a free-standing (111) film of 6 cation layers cut from monoclinic (P21/c) HfO2 (bare, doped with 2 N for O and 1 O vacancy per 49 Å² cell, dopants in the middle layers) was studied in r²SCAN+rVV10 (remark: not checked against measurements), where its ⟨CN⟩(N–cation) equals 4, its mean N–ligand bond length equals 2.145 angstrom, its average q$_{Bader}$(N) equals -1.71 e, its minimum distance r$_{min}$ from N to the O vacancy site equals 2.21 angstrom, its closest N···N contact distance equals 3.79 angstrom and its shortest distance from O vacancy to N equals 4.03 Å.